First-principles data

[PET-OMAD-S (machine-learned potential)] WNb₂TaSi₄ [R3m] (remark: doubtful: it relaxed to a cell whose proportions differ from the given one's by over 8%): bulk elastic modulus = 162 GPa
[r²SCAN] GeSi4C5 [I-4m2]: m_h* (harmonic average over directions) = 0.454 mₑ
[r²SCAN+rVV10] MoGeSi [I4mm], +3% biaxial strain in the (001) plane, other dimensions held (remark: doubtful): density of states within about 0.2 eV of the Fermi energy = 0.086 states/eV per atom
[LDA] Bi₂NbTa [Imm2]: volume = 22 Å³ per atom
[CHGNet 0.3.0 (machine-learned potential)] pseudobrookite TiFe₂O₅, +3% biaxial strain in the (100) plane: strain energy = 9.736 meV per atom, avg. in-plane stress (+ = tension) = 3.902 GPa
[r²SCAN+D3(BJ)] γ-GaSe, -1% biaxial strain in the (0001) plane (remark: doubtful): electron band mass = 0.33 mₑ; vs measured: unstrained GaSe (phase not stated): electron mass 0.5 m_e (in the basal plane)
[LDA] AlInScN₃ [C2/m], -2.4% biaxial strain in the (100) plane (remark: doubtful): electron band mass = 0.77 mₑ
[PBE] GaTa₂ [P6₃/mmc]: heat of formation = -0.1 eV per atom